Calculated properties

Q: What does HSE06 on r2SCAN geometries give for Cd_B-doped cubic BN (F-43m) at 6.25% B-site occupancy (5.3×10^21 cm^-3) (periodically repeated neutral dopants, lattice constants fixed at the undoped r2SCAN values, no SOC) (remark: not checked against measurements)?
A: The calculated undoped host band gap is 5.787 eV.

Q: What does a mean-field microkinetic model on optB88-vdW//rev-vdW-DF2 (worse than guessing on published processes) give for thermal ALD of HfSi on Si-terminated HfSi(210) (axes b < c < a) from Hf(N(CH3)2)3Cp, then SiHCl3, then H2 (doses: 10 Pa for 2 s then 100 Pa for 10 s then 100 Pa for 10 s, with 5 s purges) (remark: this model missed its lab check; the model has no sink for the precursor's carbon, so any that stays limits growth; some by-products' volatility is assumed; no growth of HfSi, with solid HfC favoured; that may be false, as this functional puts deposition too far uphill; not yet steady)?
A: The net Hf loading per cycle at T = 400 °C is 0.085 atoms/nm² and the net Si loading per cycle at T = 400 °C is 0.079 atoms/nm².